Computed values

According to r²SCAN, cubic Y-Ag-In compound YAg2In(2 1 1) surface (#225) has a γ_surf of 1.2 J/m2. At the r2SCAN+rVV10 level, a (1 3 0)-oriented surface of orthorhombic chromium carbide (Cr3C2) (#63) shows a γ_surf of 2.3 J/m2.